First-principles data

Task: estimate the r2SCAN+rVV10//rev-vdW-DF2 result for Cu(P(CH3)3)(acac) adsorbed on Al-terminated θ-CuAl2(001) precovered with 5.5 C2H5 per nm² (1.83 nm² cell, acac: acetylacetonate) (remark: the same calculation in rev-vdW-DF2 missed its lab check on clean surfaces; the surface itself rearranges; an adsorbed state may be short-lived; it may split as it lands).
Answer: adsorption energy, with more negative values meaning stronger binding -0.81 eV

Q: What does RPBE//rev-vdW-DF2 give for IrCl(CO)3 adsorbed on B-precovered Ir(111) with 21.3 B atoms per nm² (lateral cell area: 1.03 nm²) (remark: the same calculation in rev-vdW-DF2 missed its lab check on clean surfaces; the surface itself rearranges; an adsorbed state may be short-lived; the search may have missed a lower arrangement of the layer)?
A: The adsorption energy, with more negative values meaning stronger binding is -0.68 eV.

Task: estimate the optB88-vdW//rev-vdW-DF2 result for Al(CH3)3(ads) on (CH3)3CN-precovered Mo(110) with a (CH3)3CN areal density of 2.9 × 10^14 cm⁻² (lateral cell area: 1.75 nm²) (remark: the same calculation in rev-vdW-DF2 missed its lab check on clean surfaces; an adsorbed state may be short-lived).
Answer: adsorption energy, with more negative values meaning stronger binding -0.63 eV

Q: What does rev-vdW-DF2//r2SCAN+rVV10 give for HCOOH adsorbed at the a-HfO2 surface with an F density of 6.7 per nm² (associative (non-dissociative) adsorption at 0.84 nm⁻²) (remark: not checked against measurements; one small patch, and a learned potential made the glass; the surface is metastable, as it has a lower form; at best metastable, as a reacted form is lower in r2SCAN+rVV10; a bond of the surface opens)?
A: The Ead (negative values indicate attraction to the surface) is -1.38 eV.

Q: What does RPBE-D3//r2SCAN+rVV10 give for adsorption structure of ZrCl4 on bare, non-hydroxylated β-Si3N4(10-10) (associative (non-dissociative) adsorption at 0.76 nm⁻²) (remark: not checked against measurements; the gap nearly closes, so it's sensitive to the cell and method; at best metastable, as a reacted form is lower in r2SCAN+rVV10)?
A: The Ead (negative values indicate attraction to the surface) is -0.77 eV.

Task: estimate the rev-vdW-DF2 result for (CH3)2NNH2(ads) on CH2CHCH2-precovered Ru(0001) with a CH2CHCH2 areal density of 2.9 × 10^14 cm⁻² (lateral cell area: 1.02 nm²) (remark: this method missed its lab check on clean surfaces).
Answer: adsorption energy, with more negative values meaning stronger binding -1.09 eV and ΔE_ads relative to the clean surface (positive = weaker adsorption) 0.72 eV

Q: What does ωB97M-V//r2SCAN+rVV10 give for atomic N adsorbed on bare amorphous Al2O3 (coverage 0.90 per nm²) (remark: not checked against measurements; one small patch, and a learned potential made the glass)?
A: The Ead (negative values indicate attraction to the surface) is -1.10 eV and the E(adsorbate/surface) − E(surface) − ½E(N2) is 3.91 eV.